Crystal & Space group & Functional & Computed minimum vertical band gap [eV] \\
\hline
cubic Hf3GeO8 & P-43m, cubic & GW (G0W0 from PBE) & 5.962 \\